According to r2SCAN+D3(BJ)-ATM, an isolated sheet of Pd$_2$GeO$_6$ (space group C2/m) (1-layer-thick film) has a hole mass (harmonic mean over directions) of 3.221 m_e.
At the PBEsol level, Al$_3$B$_2$As$_5$ (space group Imm2) shows a hole mass (harmonic mean over directions) of 0.211 m_e, a shear modulus (Hill average) of 56.08 GPa, a Young's modulus (Hill average) of 139.3 GPa, a Poisson's ratio (Hill average) of 0.242 and a Vickers hardness (empirical estimate) of 8.469 GPa.
At the r2SCAN level, Cu$_2$ZnSiSe$_4$ (space group P1) shows a hole mass (harmonic mean over directions) of 0.356 m_e.
At the PBEsol level, monoclinic Rb₅KBr₆ (space group Cm, #8) shows a hole mass (harmonic mean over directions) of 1.387 m_e, a shear modulus (Hill average) of 6.55 GPa, a Young's modulus (Hill average) of 16.97 GPa, a highest zone-centre vibration of the computed cell of 113.9 cm⁻¹, an energy of mixing from RbBr and KBr in the R3m structure of 0.664 meV/atom and a Poisson's ratio (Hill average) of 0.296.